At the r2SCAN with spin-orbit coupling, by independent particles and with the shift to HSE06's gap level, Al$_2$SiTe [I$\bar{4}$2d] (gap: HSE06, wavelength: 1550, thickness: 500) shows a polarization anisotropy of the absorption onset with spin-orbit coupling of 0.06 eV, an optical absorption coefficient at 1550 nm including spin-orbit coupling of 0 per μm, an upper limit of solar power conversion efficiency (PCE) for a 500 nm film with SOC included of 7.5 % and an IPA optical dielectric constant including spin-orbit interaction of 9.40.
At the r2SCAN with spin-orbit coupling, by independent particles and with the shift to HSE06's gap level, Bi2TeS2 [R3m] (gap: HSE06, wavelength: 589, thickness: 500) shows a polarization anisotropy of the absorption onset with spin-orbit coupling of 0.31 eV, an optical absorption coefficient at 589 nm including spin-orbit coupling of 45.32 per μm, an upper limit of solar power conversion efficiency (PCE) for a 500 nm film with SOC included of 9.9 % and an IPA optical dielectric constant including spin-orbit interaction of 20.89.
At the r2SCAN with spin-orbit coupling, by independent particles and with the shift to HSE06's gap level, Bi$_{12}$TiO$_{20}$ [I23] (gap: HSE06, wavelength: 633, thickness: 500) shows a polarization anisotropy of the absorption onset with spin-orbit coupling of 0.00 eV, an optical absorption coefficient at 633 nm including spin-orbit coupling of 0 per μm, an upper limit of solar power conversion efficiency (PCE) for a 500 nm film with SOC included of 1.1 %, an IPA optical dielectric constant including spin-orbit interaction of 5.68 and an Abbe number including spin–orbit coupling of 14.9.
According to r2SCAN with spin-orbit coupling, by independent particles and with the shift to HSE06's gap, LiBiSiO$_4$ [Pnma] (gap: HSE06, wavelength: 589, thickness: 500) has a polarization anisotropy of the absorption onset with spin-orbit coupling of 0.00 eV, an optical absorption coefficient at 589 nm including spin-orbit coupling of 0 per μm, an upper limit of solar power conversion efficiency (PCE) for a 500 nm film with SOC included of 0.0 %, an IPA optical dielectric constant including spin-orbit interaction of 4.04 and an Abbe number including spin–orbit coupling of 21.1.
At the r2SCAN with spin-orbit coupling, by independent particles and with the shift to HSE06's gap level, Pb$_2$OF$_2$ [P4$_2$/nmc] (gap: HSE06, wavelength: 589, thickness: 500) shows a polarization anisotropy of the absorption onset with spin-orbit coupling of 0.20 eV, an optical absorption coefficient at 589 nm including spin-orbit coupling of 0 per μm, an upper limit of solar power conversion efficiency (PCE) for a 500 nm film with SOC included of 0.1 %, an IPA optical dielectric constant including spin-orbit interaction of 4.10 and an Abbe number including spin–orbit coupling of 18.6.
At the r2SCAN with spin-orbit coupling, by independent particles and with the shift to HSE06's gap level, Tl2AlF5 [P4/mmm] (gap: HSE06, wavelength: 589, thickness: 500) shows a polarization anisotropy of the absorption onset with spin-orbit coupling of 0.22 eV, an optical absorption coefficient at 589 nm including spin-orbit coupling of 0 per μm, an upper limit of solar power conversion efficiency (PCE) for a 500 nm film with SOC included of 0.0 %, an IPA optical dielectric constant including spin-orbit interaction of 2.89 and an Abbe number including spin–orbit coupling of 28.7.
At the r2SCAN with spin-orbit coupling, by independent particles and with the shift to G0W0's gap level, YAgTe$_2$ [P$\bar{4}$2$_1$m] (gap: G0W0, wavelength: 589, thickness: 500) shows a polarization anisotropy of the absorption onset with spin-orbit coupling of 0.40 eV, an optical absorption coefficient at 589 nm including spin-orbit coupling of 1.87 per μm, an upper limit of solar power conversion efficiency (PCE) for a 500 nm film with SOC included of 22.2 % and an IPA optical dielectric constant including spin-orbit interaction of 8.77.